crystal, space group, functional, remark, highest-frequency Γ mode without LO–TO splitting [1/cm]
Cs3PO4 (cesium phosphate), Pnma, r²SCAN, without LO-TO splitting, 1013